Computed values

When IrI2Br in C2/m is calculated with r²SCAN+rVV10, the principal EFG component V$_{zz}$ at the Ir site is 4.34 ×10²¹ V/m², the asymmetry parameter η of the Ir EFG tensor is 0.57, the Ir quadrupolar coupling constant C$_Q$ (absolute value) is 85.6 MHz and the highest NQR transition frequency for Ir is 45.0 MHz.

We ran r²SCAN+rVV10 on Cs2CrNp2S6 in C2/m and found that its absolute difference between majority- and minority-spin VBM energies is 1.71 eV and its energy separation between the spin-up and spin-down conduction band minima is 0.86 eV.

When Al$_{2}$IrRuFe$_{2}$Ti$_{2}$ in P$\bar{4}$m2 is calculated with r²SCAN, the asymmetry parameter η of the Al EFG tensor is 0.16.

We ran r²SCAN+rVV10 on cubic CaLa$_3$Bi$_4$ in #221 and found that its density of states at the Fermi energy including spin-orbit interaction is 0.42 per eV per atom.